Computed values

* defect complex V_O + 2 F near the heterointerface of an amorphous HfO₂ film on amorphous In₂O₃, within non-crystalline In₂O₃, 6.5 Å from interface no. 1: r²SCAN (remark: one site in one model; a lower structure may be missing; its depth differs with its charge; not checked against measurements) energy gained by binding 2 separate interstitial F atoms from 5.8 Å into a-In₂O₃ (positive if bound), EF at the top of the a-In₂O₃ valence band 2.51 eV